First-principles data

We ran r2SCAN+U on monoclinic CrSO4·3H2O (Cc, #9) and found that its bulk over shear modulus is 2.39, its longitudinal sound speed is 5.19 km/s, its transverse sound speed is 2.69 km/s, its mean sound speed is 3.01 km/s, its Debye temperature is 426 K and its minimum lattice thermal conductivity is 1.3 W/(m K).